DFT results

Compound & Symmetry & Theory & Remark & Result \\
\hline
Cu₂CdO₄ & Fd-3m, No. 227 & DFT (r2SCAN) & - & largest local moment 1.01 Bohr magnetons; μ_0M 0.59 T; magnetic energy difference ΔE = E_other − E_FM (lowest-energy other order) 7 meV per magnetic atom \\
CoIrO3 & P63/mmc & r2SCAN+U & the magnetic order is undecided & largest local moment 2.54 Bohr magnetons; μ_0M 0.00 T; magnitude of the spin polarization at the Fermi level 0.00 % \\
FeNi₂Au & Immm, No. 71 & DFT (r2SCAN) & the magnetic order is undecided & largest local moment 3.19 Bohr magnetons; μ_0M 1.02 T; magnitude of the spin polarization at the Fermi level 46 %; magnetic energy difference ΔE = E_other − E_FM (lowest-energy other order) 0.0 meV per magnetic atom \\
NbSbSe4 & P-6m2 & r2SCAN+rVV10 & the magnetic order is undecided & largest local moment 0.58 Bohr magnetons; μ_0M 0.07 T; magnitude of the spin polarization at the Fermi level 17 %; magnetic energy difference ΔE = E_other − E_FM (lowest-energy other order) 0.0 meV per magnetic atom \\
iron dioxide (FeO₂) & C2/m, No. 12 & DFT (r2SCAN) & the magnetic order is undecided & largest local moment 2.89 Bohr magnetons; μ_0M 0.00 T \\
Cu₆Co₂Al₅Se₁₂ & P-4m2, No. 115 & DFT-PBEsol & the magnetic order is undecided & largest local moment 0.79 Bohr magnetons; μ_0M 0.04 T; magnitude of the spin polarization at the Fermi level 49 %; magnetic energy difference ΔE = E_other − E_FM (lowest-energy other order) 0.0 meV per magnetic atom \\
Co2In2Si3 & R-3m & DFT (r2SCAN) & the magnetic order is undecided & largest local moment 0.66 Bohr magnetons; μ_0M 0.03 T; magnitude of the spin polarization at the Fermi level 17 %; magnetic energy difference ΔE = E_other − E_FM (lowest-energy other order) 0.0 meV per magnetic atom \\
Ti6VTc3O20 & I41md & r2SCAN+U & - & largest local moment 1.61 Bohr magnetons; μ_0M 0.15 T; magnetic energy difference ΔE = E_other − E_FM (lowest-energy other order) -50 meV per magnetic atom \\
Bi₂FeTe₅ & P2₁/c, No. 14 & r2SCAN+rVV10 & - & largest local moment 3.13 Bohr magnetons; μ_0M 0.00 T; magnetic energy difference ΔE = E_other − E_FM (lowest-energy other order) -262 meV per magnetic atom \\
Rh₅AuC₄ & P-1, No. 2 & DFT (r2SCAN) & the magnetic order is undecided & largest local moment 0.70 Bohr magnetons; μ_0M 0.05 T; magnitude of the spin polarization at the Fermi level 1 %; magnetic energy difference ΔE = E_other − E_FM (lowest-energy other order) 0.0 meV per magnetic atom \\
SrTiC & Cmme, No. 67 & DFT (r2SCAN) & the magnetic order is undecided & largest local moment 0.07 Bohr magnetons; μ_0M 0.03 T; magnitude of the spin polarization at the Fermi level 4 % \\
Fe2SnGe & P6/mmm & DFT (r2SCAN) & - & largest local moment 2.57 Bohr magnetons; μ_0M 0.83 T; magnitude of the spin polarization at the Fermi level 9 %; magnetic energy difference ΔE = E_other − E_FM (lowest-energy other order) 12 meV per magnetic atom \\
Sc₃CrC₄ & P6₃/mmc, No. 194 & DFT (r2SCAN) & - & largest local moment 1.24 Bohr magnetons; μ_0M 0.00 T; magnitude of the spin polarization at the Fermi level 0.00 %; magnetic energy difference ΔE = E_other − E_FM (lowest-energy other order) -59 meV per magnetic atom \\
TaSiO₄ & C2, No. 5 & DFT (r2SCAN) & the magnetic order is undecided & largest local moment 0.07 Bohr magnetons; μ_0M 0.02 T; magnitude of the spin polarization at the Fermi level 12 %; magnetic energy difference ΔE = E_other − E_FM (lowest-energy other order) 2 meV per magnetic atom \\
layered LiVO2 & R-3m & r2SCAN+U & the magnetic order is undecided & largest local moment 1.48 Bohr magnetons; μ_0M 0.00 T \\
Li₂RuNbO₆ & Pc, No. 7 & DFT (r2SCAN) & - & largest local moment 1.31 Bohr magnetons; μ_0M 0.00 T; magnetic energy difference ΔE = E_other − E_FM (lowest-energy other order) -135 meV per magnetic atom \\
CdMn₃Ti₂O₈ & P222₁, No. 17 & r2SCAN+U & - & largest local moment 4.21 Bohr magnetons; μ_0M 0.00 T; magnetic energy difference ΔE = E_other − E_FM (lowest-energy other order) -28 meV per magnetic atom \\
Ba2MnF7 & P21/c & r2SCAN+U & the magnetic order is undecided & largest local moment 3.28 Bohr magnetons; μ_0M 0.31 T; magnetic energy difference ΔE = E_other − E_FM (lowest-energy other order) 0.0 meV per magnetic atom \\
YPtCrO₅ & P2₁/c, No. 14 & r2SCAN+U & - & largest local moment 2.40 Bohr magnetons; μ_0M 0.00 T; magnetic energy difference ΔE = E_other − E_FM (lowest-energy other order) -8 meV per magnetic atom \\
Ir2MoO7 & P-1 & r2SCAN+rVV10 & - & largest local moment 0.21 Bohr magnetons; μ_0M 0.09 T; magnitude of the spin polarization at the Fermi level 28 %; magnetic energy difference ΔE = E_other − E_FM (lowest-energy other order) 13 meV per magnetic atom \\
LiCuMgCrO₄ & P2/m, No. 10 & r2SCAN+U & - & largest local moment 2.45 Bohr magnetons; μ_0M 0.00 T; magnetic energy difference ΔE = E_other − E_FM (lowest-energy other order) -28 meV per magnetic atom \\
Cu₃VS₃ & P6₃/mmc, No. 194 & r2SCAN+rVV10 & the magnetic order is undecided & largest local moment 1.45 Bohr magnetons; μ_0M 0.00 T; magnitude of the spin polarization at the Fermi level 0.00 %; magnetic energy difference ΔE = E_other − E_FM (lowest-energy other order) 0.0 meV per magnetic atom \\
FeTa₃O₆F₆ & P2₁/c, No. 14 & r2SCAN+U+rVV10 & the magnetic order is undecided & largest local moment 4.12 Bohr magnetons; μ_0M 0.00 T; magnetic energy difference ΔE = E_other − E_FM (lowest-energy other order) 0.0 meV per magnetic atom \\
MnWN₂ & R3m, No. 160 & DFT (r2SCAN) & - & largest local moment 3.49 Bohr magnetons; μ_0M 0.00 T; magnetic energy difference ΔE = E_other − E_FM (lowest-energy other order) -357 meV per magnetic atom \\